Simulation summary

Calculations on H interstitial in amorphous In-Ga-Zn-O (In:Ga:Zn = 10:1:1) (mean over samples) with DD-PBE0 + transition-state theory with r2SCAN prefactors (remark: a learned potential made the glass; the activation energy is too high, to judge by measurements) yield a log₁₀ Dq (cm² s⁻¹), q = +1, at 100 °C of -20.3, a log₁₀ Dq (cm² s⁻¹), q = +1, at 200 °C of -16.2, a log₁₀ Dq (cm² s⁻¹), q = +1, at 300 °C of -13.6 and a log₁₀ Dq (cm² s⁻¹), q = +1, at 400 °C of -11.7.
With HSE06-D3(BJ)//r2SCAN+rVV10, we obtain for the ligand transfer F* + Hacac → acac* + HF, which hands acac to a top Zr atom (originally bonded to 6 F) on ZrF₄ (β polymorph), (1̄11) surface (1.80 nm² cell) (remark: not checked against measurements) an adsorption energy of the unreacted molecule (negative = exothermic) of -1.46 eV, an energy of the separated products relative to the separated reactants of -0.42 eV, a reaction energy to the adsorbed products, referenced to the separated reactants, excluding desorption of -0.48 eV and an energy of the desorbed gaseous product relative to its adsorbed state of 0.06 eV.
Calculations on an O atom (bonded to 3 In; 3.34 Å from the defect) at interstitial H (charge -1; as a hydroxyl; nearest metals Ga at 2.3 Å, Zn at 2.6 Å, In at 2.8 Å, In at 2.8 Å and Zn at 2.9 Å) in low-density amorphous InGaZnO₄ (5.53 g/cm³) with LAK on r2SCAN geometries (remark: such values missed their lab check; a learned potential made the glass; it may ionize in a larger cell; metals trap two of the electrons, and in HSE06 such forms are almost never as stable as charge +1; includes a lasting rearrangement of the glass) yield a C_Q(¹⁷O) of 3.52 MHz.
Calculations on the second intermediate in the aqueous cleavage of the Si-Si bond of Si(SiH3)(CH3)(OH)-SiH3 (a cluster model of silicon with carbon) by F⁻ (3 further explicit waters, etchant at 1 mol/L, associative path; at this point: with the bond broken and a new group on the center) with B3LYP-D4/C-PCM yield a Si–Si distance to the leaving group of 4.174 angstrom, a Si-F bond length (entering group) of 1.654 angstrom and an angle between the newly formed bond and the leaving-group bond of 107 °.
Calculations on the gas-phase dissociative ionization e⁻ + GaMe(OSiH3) → GaMe⁺ + SiH3O + 2 e⁻ with B2GP-PLYP-D3(BJ)//ωB97X-D3(BJ) (remark: not checked against measurements) yield a thermodynamic threshold energy at 0 K of 11.03 eV.
Calculations on the reaction [C4H3N]H* + Hf(NMe2)4 → [C4H3N]Hf(NMe2)3* + HNMe2 (Hf(NMe2)4 = tetrakis(dimethylamido)hafnium) at a full inhibitor layer of pyrrole (bound by pyrrole → C4H4N* + ½ H2; 4.7 per nm²) on clean W(110) surface (1.48 nm² cell, gas at 10 Pa) with transition-state theory on optB88-vdW//r2SCAN+rVV10 (remark: not checked against measurements; an unconfirmed saddle; with estimated vibrations) yield an Arrhenius parameter Ea for the rate constant from the adsorbed state at 250 °C of 1.39 eV, a log10 k_fwd (k_fwd in s⁻¹, adsorbed reactant) at 250 °C of -4.8, a log10 of the rate constant of the reverse reaction in s⁻¹ at 250 °C of 6.8 and a log10 of the reaction probability at 250 °C of -12.7.
With PBEsol on HSE06 geometries, we obtain for a defect pair of an In monovacancy and a Zn substitutional on In in c-indium sesquioxide (charge -1, spin 1/2, on the In site with 6 O at a mean 2.18 Å and the In site with 6 O at a mean 2.19 Å, about C1 symmetry, nucleus: In with 6 O at 2.11 to 2.47 Å, 2.47 Å from the atom with the most spin) (remark: the isotropic part lacks core polarization) an indium-115 isotropic HFC constant of -38.0 MHz and a ¹¹⁵In anisotropic HF coupling A_aniso (A∥ = A_iso + 2A_aniso) of 0.53 MHz.
Calculations on a Zn atom (bonded to 4 O; 3.72 Å from the defect) at interstitial H (charge -1; as a hydroxyl; nearest metals Zn at 2.5 Å, Zn at 2.5 Å, In at 2.5 Å, Zn at 2.6 Å and Zn at 2.8 Å) in amorphous In-Zn mixed oxide with a molar In-to-Zn ratio of 1:2 with HSE06 on r2SCAN geometries (remark: such values missed their lab check; a learned potential made the glass; metals trap two of the electrons, and in HSE06 such forms are almost never as stable as charge +1) yield a nuclear quadrupole coupling constant C_Q of ⁶⁷Zn of 13.4 MHz.
With HSE06-D3(BJ)//r2SCAN+rVV10 with a ωB97M-V cluster correction, we obtain for the etch step (*O)3Zr(OH) + HF(g) + H2O(g) → (*O)3ZrF + H2O(g) + H2O(g) (HF replacing OH, with H2O as the proton's relay; Zr in place of the reacting Si atom) on α-cristobalite SiO₂(101) slab terminated by 4.9 single Si–OH groups per nm² of surface (1.63 nm² cell) (remark: r2SCAN+rVV10 missed its lab check on barriers; a barrierless path may exist; a higher saddle may lie on the way; the saddle covers only a later part of the step; the saddle may be that of another motion) an activation energy barrier with the start of the path taken as zero of 0.58 eV, a barrier height relative to the separated reactants of -1.54 eV and an overall activation energy (maximum energy rise from any state to any later state, desorption included) of 1.59 eV.
Calculations on [Ba(C₅H₇O₂)(H₂O)₇]⁺ dissolved in water (distorted tricapped trigonal prismatic, singlet, ligand bound by 2 carbonyl O; ligand, in any protonation state: acetylacetonate) with B3LYP-D4/C-PCM with no outer waters yield a r(O–H) for the most positive H of 0.970 angstrom, an E_ZPE of 717.7 kJ mol⁻¹ and a Ba coordination number of 9.
Calculations on the initial uptake of WCl5 after the inhibitor aniline (100 Pa; a full layer wherever it stays) on bare W(110) versus amorphous Si₃N₄ with 4.3 NH₂ and 4.3 NH per nm² (precursor at 10 Pa) with transition-state theory on rev-vdW-DF2//r2SCAN+rVV10 (no better than guessing on published processes) (remark: this method missed its lab check on sticking probabilities; first steps on ideal surfaces, not a film's selectivity; one patch of a glass that a learned potential made; the slab has a lower form; this approach missed its lab check on selectivity; uptake on W(110) may be too high) yield a log10[uptake rate on W(110) / uptake rate on Si₃N₄] at 250 °C of 0.0, a log10[uptake rate on W(110) / uptake rate on Si₃N₄] at 400 °C of 0.0 and a log10[uptake rate on W(110) / uptake rate on Si₃N₄] at 550 °C of 0.0.
With LDA on r2SCAN+rVV10 geometries, we obtain for Ga in place of Al at the 180° domain wall on (10-10) in wurtzite AlN (the zigzag inversion boundary IDB*, charge 0, one defect per 185 Å² of wall, wall moving held flat) (remark: not checked against measurements) an activation energy for the domain wall to step through the defect (easier direction) of 5.827 eV, an energy barrier for the domain wall to step through the defect in the harder direction of 5.844 eV, an overall DW propagation barrier across the defect site (easier direction) of 5.890 eV, an overall barrier to wall passage through the defect, higher-barrier direction of 5.891 eV and an Eb of the pristine domain wall (same wall area) of 5.791 eV.
With rev-vdW-DF2, we obtain for the dissociation of adsorbed SiClCH₃ into adsorbed SiCH₃ and Cl on Ru(0001) (remark: this method missed its lab check) a forward activation barrier from the adsorbed reactant of 0.04 eV.
Calculations on a Ti substitutional on Mo in MoSi₂ (moly disilicide) (space group I4/mmm, #139) with r2SCAN + defect scattering theory (remark: not checked against measurements; only the initial slope, as a whole at.% may add far less; may not be converged with the cell's size) yield an orientationally averaged specific residual resistivity (dilute limit) of 85.9 μΩ cm per at.%, a specific residual resistivity along the a axis (dilute limit) of 109 μΩ cm per at.% and a c-axis residual resistivity per atomic percent in the dilute limit of 39.3 μΩ cm per at.%.
With r2SCAN, we obtain for Cu self-diffusion along the coincidence interface of Cu(111) with Al-terminated α-Al2O3(0001) (matched at 13:4 surface cells, rotated by 13.9°, Al2O3 strained by -4.2% and -4.2%) (remark: this method missed its lab check; an idealized interface; metastable, as the host can rebuild around the defect; the cell's two interfaces act on each other across the thin layer) an energy required to form a Cu self-interstitial of 0.60 eV.
With r2SCAN+rVV10, we obtain for the reaction Si-F + H2O → Si-OH + HF of one molecule with one Si-F bond in 7 at.% F-doped silica glass (SiOF) modeled as Si₃₆F₈O₆₈ (at one 1.58 Å bond picked as typical, with the attacked Si bonded to F at 1.58, O at 1.60, O at 1.60 and O at 1.63 Å, and the leaving F to 1 Si, with the molecule beside it, before it reacts) (remark: the glass is a bond-switching model) a net Bader charge of the silicon atom under attack of 3.27 e, a net atomic charge of the leaving F from Bader analysis of -0.84 e, a Bader charge on the O atom of the molecule of -1.25 e and a Bader charge q(H) of the transferred atom of 0.62 e.
With HSE06 ΔSCF on r2SCAN+rVV10 geometries, we obtain for a surface O atom (bonded to H and Hf, and to C of the adsorbate; donating an H bond to O; 0.4 Å below the adsorbate-free surface's top heavy atom) beside intact adsorbed butanal on OH-terminated amorphous HfO₂ (6.7 OH nm⁻²) (coverage 0.84 per nm²) (remark: its lab check passed, but had no case like this; one small patch, and a learned potential made the glass; a bond of the surface opens) an EB(O 1s) (adsorbate-free surface E_vac = 0, calibrated to one experimental line) of 537.54 eV and a binding energy offset of the oxygen 1s photoemission peak from the substrate's own peak of 3.19 eV.
With PBEsol ΔSCF on r2SCAN+rVV10 geometries, we obtain for an O atom (bonded to N, and to Si of the surface) of intact adsorbed Co(CO)3(NO) on bare Si(100) in the p(2×2) buckled-dimer reconstruction (coverage 0.85 per nm²) (remark: not checked against measurements; less sure, as electrons probably drifted into a level that the hole pulls down) an O 1s XPS chemical shift referenced to the O atom bonded to N in the free Co(CO)₃(NO) molecule of -3.96 eV.
Calculations on the Hf adatom on the C49 HfSi₂(001) slab ending in a mixed Hf–Si layer (ideal cut) with r2SCAN (remark: not checked against measurements; its lowest form is Hf on Si's site plus Si adatom; a lower path may exist; uses lower magnetic states in which it wasn't relaxed; this ideal face wouldn't be stable in equilibrium) yield an effective attempt frequency ν* (Vineyard) for migration across [100] of 5.9 THz and an abs(ν‡), imaginary mode at the transition state, across [100] of 1.8 THz.
Calculations on an O atom (neighbours Zn at 1.92 Å (which has 4 O), Zn at 1.96 Å (5 O), Zn at 1.97 Å (4 O), Ga at 2.21 Å (4 O); 2.95 Å from the defect) at an O vacancy (charge +1; the missing O was bonded to 1 Ga and 2 Zn; nearest metals Ga at 1.7 Å, Zn at 1.9 Å, Zn at 2.3 Å, Ga at 3.0 Å and Ga at 3.5 Å) in amorphous Ga-Zn mixed oxide with a molar Ga-to-Zn ratio of 1:2 with HSE06 on r2SCAN geometries (remark: a learned potential made the glass; this form is never the stable one in HSE06) yield an integrated s spin density within the atom's PAW sphere of 0.006 electrons and a p-projected spin density integrated over the atomic PAW sphere of 0.052 electrons.
Calculations on a shorted capacitor of wurtzite Al0.67Sc0.33N (0001) between SrO-ended SrNbO3(001) electrodes (8 cation planes thick, ordered alloy with zigzag chains of the rarer cation, cubic perovskite SrNbO3 strained to fit the film, abrupt single-domain model) with r2SCAN+rVV10 (remark: not checked against measurements; an electrode reconstructed; carriers spilled into the film in r2SCAN+rVV10, so barriers and fields reflect a pinned band edge, not the interface) yield an Ez in the film (+z along the out-of-plane polarization) of -14.1 MV/cm.
With r2SCAN + Landauer transport, we obtain for N at the Σ5 (310)[001] symmetric tilt grain boundary in fcc Cu (interstitial, 2.47 solute atoms per nm²) (remark: this method missed its lab check on pure metals' clean boundaries; may not be converged) an excess specific resistance relative to the clean boundary of 0.398 fΩ m², an area-specific resistance of 0.550 fΩ m², an average probability of electron reflection of 38.6 % and a Landauer conductance per unit area of 0.7019 ×10¹⁵ S/m².
With a collision-limit estimate on CCSD(T)//PBE0-D3(BJ), we obtain for the gas-phase reaction [AlMe2(OMe)]2 → 2 AlMe2(OMe) (remark: not checked against measurements) a maximum possible log10 k∞ at 200 °C, k∞ in s⁻¹ of -7.1, a maximum possible log10 k∞ at 300 °C, k∞ in s⁻¹ of -2.4 and a maximum possible log10 k∞ at 400 °C, k∞ in s⁻¹ of 0.9.
Calculations on thermal ABC-type ALD of Al₃Sc (A = ScI₃, B = Al(CH₃)₃, C = H₂) on Al/Sc-terminated Al₃Sc(111) (doses: 10 Pa for 2 s then 100 Pa for 10 s then 100 Pa for 10 s, with 5 s purges) with a mean-field microkinetic model on optB88-vdW//rev-vdW-DF2 (worse than guessing on published processes) (remark: this model missed its lab check; saturation is unsure, as dense layers rebuild the surface; growth, with solid C favoured; the co-reactant alone keeps depositing its own metal) yield a net number of Al atoms deposited per unit area per cycle at 400 °C of 2.7 atoms/nm² and a net number of Sc atoms deposited per unit area per cycle at 400 °C of 0.90 atoms/nm².